Calculated properties

DFT (r2SCAN) gives Tm4(Te4O10)(SO4)4 (space group No. 2) an effective mass of electrons of 1.30 m0.

DFT (r2SCAN) gives Sr2GaTiS5 (space group No. 36) an effective mass of electrons of 28.00 m0.

r²SCAN+rVV10 predicts that Li2MgGeBr6 (space group No. 146) has an effective mass of electrons of 1.40 m0.

r²SCAN+rVV10 gives LiSO3Br (space group No. 12) an effective mass of electrons of 1.20 m0.

r²SCAN+rVV10 predicts that C15H6F4INO (space group No. 4) has an effective mass of electrons of 5.80 m0.

r²SCAN+rVV10 predicts that C12H10FN3O (space group P21) has an effective mass of electrons of 18.00 m0.

DFT (r2SCAN) predicts that Ra2ZnN2 (space group I4/mmm) has an effective mass of electrons of 0.55 m0.

r²SCAN+U+rVV10 gives Rb2MoBr2F4 (space group No. 139) an effective mass of electrons of 49.00 m0.

r²SCAN+rVV10 predicts that NH4Au(SCN)2 (space group No. 15) has an effective mass of electrons of 1.10 m0.

r²SCAN+U gives Ni2HfGeO6 (space group R3) an effective mass of electrons of 8.90 m0.

DFT (r2SCAN) predicts that CuInTiS3 (space group P21/m) has an effective mass of electrons of 1.10 m0.

DFT (r2SCAN) predicts that CuCo4FeSe8 (space group No. 216) has an effective mass of electrons of 5.60 m0.